Calculated properties

Formula & Case & Theory & Remark & Result \\
\hline
amorphous InGaZnO$_{4}$ & O atom (bonded to 2 In, 1 Ga and 1 Zn; 3.86 Å from the defect) at an O vacancy holding two H (charge +2; as one H on metal and a hydroxyl; the missing O was bonded to 1 In, 1 Ga and 1 Zn; nearest metals Ga at 1.8 Å, In at 2.4 Å, Zn at 2.5 Å, Zn at 3.0 Å and Ga at 3.6 Å) & LAK on r2SCAN geometries & such values missed their lab check; a learned potential made the glass & C_Q(¹⁷O) 2.41 MHz \\
a-InGaZnO (In:Ga:Zn = 3:2:1) & O atom (bonded to 2 In and 1 Zn; 3.33 Å from the defect) at interstitial H (charge +1; as a hydroxyl; nearest metals Ga at 2.4 Å, In at 2.6 Å, Zn at 2.6 Å, Ga at 2.8 Å and In at 3.1 Å) & LAK on r2SCAN geometries & such values missed their lab check; a learned potential made the glass & C_Q(¹⁷O) 5.29 MHz \\
a-InGaZnO (In:Ga:Zn = 3:1:2) & O atom (bonded to 2 In and 1 Zn; 3.96 Å from the defect) at an O vacancy holding one H (charge +1; as H on metal; the missing O was bonded to 2 In and 2 Zn; nearest metals Zn at 1.9 Å, In at 2.1 Å, In at 2.9 Å, Zn at 3.1 Å and Ga at 3.1 Å) & r²SCAN & such values missed their lab check; a learned potential made the glass & C_Q(¹⁷O) 4.36 MHz; quadrupolar asymmetry parameter η$_{Q}$ 0.34 \\
a-InGaZnO (In:Ga:Zn = 1:2:1) & O atom (bonded to 1 In, 1 Ga and 1 Zn; 2.64 Å from the defect) at interstitial H (charge -1; as H on metal; nearest metals Ga at 1.7 Å, In at 2.1 Å, In at 2.4 Å, Zn at 2.8 Å and In at 3.0 Å) & HSE06 on r2SCAN geometries & such values missed their lab check; a learned potential made the glass; usually not the lowest form at this charge; includes a lasting rearrangement of the glass & C_Q(¹⁷O) 4.54 MHz \\